Computed values

Q: What does transition-state theory on r2SCAN+rVV10 give for the reaction O-H* + Ru(EtCp)2 → O-Ru(EtCp)* + EtCpH (Ru(EtCp)2 = bis(ethylcyclopentadienyl)ruthenium) at a full inhibitor layer of bis(dimethylamino)dimethylsilane (bound by SiMe2(NMe2)2 + H* → SiC4H12N* + C2H7N; 2.1 per nm²), less one molecule per cell, on amorphous SiO<sub>2</sub> film surface with an areal OH density of 4.1/nm² (1.45 nm² cell, gas at 10 Pa) (remark: not checked against measurements; one patch of a glass that a learned potential made; the reference layer relaxed to a lower form; the slab has a lower form; with estimated vibrations)?
A: The Arrhenius activation energy of the surface reaction starting from the adsorbed state at 250 °C is 2.23 eV, the log₁₀ of the Arrhenius prefactor for the surface reaction starting from the adsorbed state, in s⁻¹, at 250 °C is 11.1, the log10 of the first-order rate constant for reaction of the adsorbed species, in s⁻¹, at 250 °C is -10.4, the log10(k<sub>rev</sub>/s⁻¹) at 250 °C is 6.3, the k<sub>B</sub> T² d ln k<sub>des</sub>/dT for the gaseous product at 250 °C is 1.48 eV and the log10(A<sub>des</sub> / s⁻¹) for the gaseous product at 250 °C is 17.7.